{"formula": "CsDyZnSe3", "sg": "Cmcm", "xc": "DD-r2SCANH", "remark": "4f levels left out", "excess of the least direct gap over the band gap by DD-r2SCANH [eV]": 0.04}
{"formula": "Si2(CN2)N2", "sg": "Aea2", "xc": "DD-r2SCANH", "excess of the least direct gap over the band gap by DD-r2SCANH [eV]": 0.06}
{"formula": "Li4Cu2AsP", "sg": "Pmn21", "xc": "DD-r2SCANH with spin-orbit coupling", "excess of the least direct gap over the band gap by DD-r2SCANH [eV]": 0.40}
{"formula": "K2MgP2S6", "sg": "P21/c", "xc": "DD-r2SCANH", "excess of the least direct gap over the band gap by DD-r2SCANH [eV]": 0.13}
{"formula": "h-BN-type ZnO", "sg": "P63/mmc", "xc": "DD-r2SCANH with spin-orbit coupling", "excess of the least direct gap over the band gap by DD-r2SCANH [eV]": 0.03}
{"formula": "Os4ZnAl6Si", "sg": "P21", "xc": "DD-r2SCANH with spin-orbit coupling", "excess of the least direct gap over the band gap by DD-r2SCANH [eV]": 0.33}
{"formula": "lithium niobate-type ZnGeO3", "xc": "DD-r2SCANH with spin-orbit coupling", "excess of the least direct gap over the band gap by DD-r2SCANH [eV]": 0.00}
{"formula": "SeO2", "sg": "I4/m", "xc": "DD-r2SCANH with spin-orbit coupling", "excess of the least direct gap over the band gap by DD-r2SCANH [eV]": 0.08}
{"formula": "Ca3LaH9", "sg": "Cm", "xc": "DD-r2SCANH with spin-orbit coupling", "excess of the least direct gap over the band gap by DD-r2SCANH [eV]": 0.36}
{"formula": "WTeSe", "sg": "P63mc", "xc": "DD-r2SCANH with spin-orbit coupling", "excess of the least direct gap over the band gap by DD-r2SCANH [eV]": 0.28}
{"formula": "ZnInAsTe", "sg": "Pmn21", "xc": "DD-r2SCANH with spin-orbit coupling", "excess of the least direct gap over the band gap by DD-r2SCANH [eV]": 0.00}
{"formula": "AgInW2O8", "sg": "P2/c", "xc": "DD-r2SCANH with spin-orbit coupling", "excess of the least direct gap over the band gap by DD-r2SCANH [eV]": 0.07}
{"formula": "MgSe2", "sg": "Pnnm", "xc": "DD-r2SCANH with spin-orbit coupling", "excess of the least direct gap over the band gap by DD-r2SCANH [eV]": 0.13}
{"formula": "post-titanite CaGe2O5", "xc": "DD-r2SCANH with spin-orbit coupling", "excess of the least direct gap over the band gap by DD-r2SCANH [eV]": 0.00}
{"formula": "AgVF6", "sg": "C2/m", "xc": "DD-r2SCANH with spin-orbit coupling", "excess of the least direct gap over the band gap by DD-r2SCANH [eV]": 0.00}
{"formula": "SiI2", "sg": "Pnma", "xc": "DD-r2SCANH with spin-orbit coupling", "excess of the least direct gap over the band gap by DD-r2SCANH [eV]": 0.08}